compound; case; functional; remark; parent bulk phase energy with the monoclinic (P21/c) bulk set to zero [meV per cation]
freestanding (112)-oriented tetragonal HfO₂ (P42/nmc) thin film with a thickness of 8 cation layers; indexed on a 3.6 × 3.6 × 5.2 Å cell, with 3 NH3 taken up on each face per 36 Å² cell; r2SCAN on r2SCAN+rVV10 geometries; not checked against measurements; 147.5
freestanding (100)-oriented tetragonal Hf₀.₅Zr₀.₅O₂ (P42/nmc) thin film with a thickness of 8 cation layers; indexed on a 3.6 × 3.6 × 5.2 Å cell, Hf and Zr in alternate planes, with 1 × (O replaced by 2 F) on each face per 37 Å² cell; r2SCAN+rVV10; not checked against measurements; 94.5
Pbcn ZrO₂ (111) slab in vacuum (5 cation layers); indexed on a 5.0 × 5.6 × 5.2 Å cell, with 2 × (O replaced by NH) on each face per 48 Å² cell; LDA on r2SCAN+rVV10 geometries; not checked against measurements; 198.1